DFT results

PBEsol run on Fe3PtNi4 [I4/mmm], neutral Ni-on-Pt antisite, 32-atom cell, from the pure elements finished: defect formation energy = 0.3 eV
PET-MAD-S 1.6+D3(BJ) (machine-learned potential) run on ScPb2BiO6 [P21/c], neutral Bi vacancy, 40-atom cell, from the pure elements finished: defect formation energy = 5.8 eV
PBEsol run on orthorhombic WMoRuPt [#47] finished: electronic DOS in a window of about ±0.4 eV centered on the Fermi energy = 0.612 states/eV per atom
r²SCAN run on (11-20)-oriented rhombohedral Ag2Cu4Al surface [#160], 6.8 Å slab finished: vacuum work function = 4.3 eV
r2SCAN+rVV10 run on (11-20)-oriented hexagonal CrRu3 surface [#187], 8.0 Å slab finished: surface energy per unit area = 3.5 J/m²
r²SCAN run on rhombohedral Sc4Ag2CuAl [#166], neutral Ag-on-Sc antisite defect (8-fold site), periodic cell with 32 atoms finished: average displacement of first-nearest-neighbor atoms away from the defect site = -0.018 Å, greatest distance moved by any host atom = 0.223 Å
r²SCAN run on orthorhombic GaTaO4 (gallium tantalate) [#33] finished: formation energy = -2.7 eV atom⁻¹
PET-OMat-S (machine-learned potential) run on monoclinic NbV3Cu8 [#12] finished: volume = 13 Å³/atom